Al<sub>4</sub>Se<sub>7</sub>Sn in No. 7, Fe substituting for Al, Wyck. 2a, frac. coords. 0.5 0.07 0.0, most defect-favoring growth limit; r²SCAN+rVV10 with HSE06 band edges (remark: further charges may be stable); formation energy (E<sub>F</sub> = E<sub>g</sub>/2) 0.35 eV